First-principles data

crystal; space group; method; remark; formation enthalpy [eV per atom]
Sr2In6Si; P-3m1, #164; r2SCAN+SOC; -; -0.32
V2CTe; P6_3/mmc, #194; r2SCAN+SOC; doubtful: it includes the strain energy of another functional's geometry; -0.33
Ba2Mg6PbSi2; Cm, #8; GGA-PBEsol; -; -0.26
RuW3Ni2Cu2Al8; Fmmm; r2SCAN+rVV10; -; -0.22